Computed values

With r2SCAN meta-GGA, we obtain for CaCo2PtO6 (Cmcm) a static dielectric constant of 9.1. Calculations on Rb2W4O13 (P1) with r2SCAN meta-GGA yield a static dielectric constant of 27.5. With r2SCAN meta-GGA, we obtain for ThSe2 (Amm2) a static dielectric constant of 32.0. With r2SCAN meta-GGA, we obtain for SrAcAlO4 (I4mm) a static dielectric constant of 18.1. Calculations on KPb2SbTe4 (R-3m) with r²SCAN+rVV10 yield a static dielectric constant of 75.6. Calculations on Ga2Si2O7 (P-1) with r2SCAN meta-GGA yield a static dielectric constant of 8.0. Calculations on CsNbMoO6 (Ima2) with HSE06 hybrid DFT yield a static dielectric constant of 36.1. Calculations on LiBiS2 (R-3m) with r2SCAN meta-GGA yield a static dielectric constant of 180.5.